DFT results

| Formula | Case | Method | Remark | Result |
|---|---|---|---|---|
| Si<sub>0.5</sub>Ge<sub>0.5</sub>(100)-2×1 with one Cl saturating the dangling bond of each dimer atom | etch step (*Ge)2(*SiCl)GeCl + HCl(g) → (*Ge)(*SiCl)GeCl2 + *GeH (HCl breaking the Ge-Ge back bond), reacting Ge initially bonded to Cl (2.16 Å), Ge (2.44 Å), Ge (2.45 Å) and Si (2.47 Å), breaking the 2.45 Å bond, cell area 1.22 nm² | r2SCAN+rVV10 | one random arrangement of the alloy | Ge-Cl distance at the transition state (a bond that the reaction forms) 2.48 Å; Ge-H distance at the transition state (a bond that the reaction forms) 2.00 Å; scissile Cl–H bond length in the transition structure 1.42 Å; TS bond distance of the Ge–Ge bond cleaved in the reaction 2.96 Å; lower limit of the transition-state imaginary vibrational frequency 373 cm^-1 |
| Ge(100) (2×1) reconstructed surface with every dimer atom capped by one H | reaction Ge-H* + SiH3Cl → Ge-Cl* + SiH4, 1.28 nm² supercell | r2SCAN+rVV10 | - | Ge–Cl separation at the saddle point for the bond that forms 3.10 Å; Si–H separation at the saddle point for the bond that forms 1.55 Å; d<sub>TS</sub>(Ge–H) of the bond cleaved in the reaction 1.86 Å; d<sub>TS</sub>(Si–Cl) of the bond cleaved in the reaction 2.99 Å; lower limit of the transition-state imaginary frequency 77 cm^-1; ZPE contribution to the energy of the transition state measured from the separated reactants -0.01 eV |
| fluorinated rutile GeO2(110), with 5.6 terminal F and 5.6 bridging F per nm² | etch step *GeF2 + HCl(g) → *GeF2-Cl + H (on 1 O) (HCl splitting its H-Cl bond), at a site with one Ge that starts bonded to O at 1.84, O at 1.84, O at 1.86, O at 1.86, F at 1.92 and F at 1.92 Å, 1.07 nm² cell | r2SCAN+rVV10 | sensitive to the slab's thickness | Ge-Cl distance at the transition state (a bond that the reaction forms) 2.48 Å; scissile Cl–H bond length in the transition structure 1.78 Å |